Computed values

compound & space group & theory & result \\
\hline
Y4Rh2CuGa & P4/mmm & r²SCAN & position of the reflectivity dip 550 nm; reflectivity at the dip 35 % \\
Cr-Ni-In compound CrNi$_{12}$In$_3$ & P4/mmm & r²SCAN & density of states at the Fermi level 0.81 per eV per atom \\
NaVTeO6 & P-31c & r2SCAN shifted to the HSE06 gap & RI (long-wavelength limit) 2.12; optical dielectric constant 4.49; refractive index n (λ = 589 nm) 2.24; long-wavelength refractive-index anisotropy 0.225; birefringence value (Δn) at λ = 589 nm 0.264; V-number 12 \\
Ca-Ag-In compound Ca$_2$AgIn & P4/mmm & r²SCAN & position of the reflectivity dip 550 nm; reflectivity at the dip 42 % \\